Within r²SCAN, F5RbTh in P2_1/c is found to have a ²²⁹Th quadrupolar coupling C_Q of 1548.9 MHz.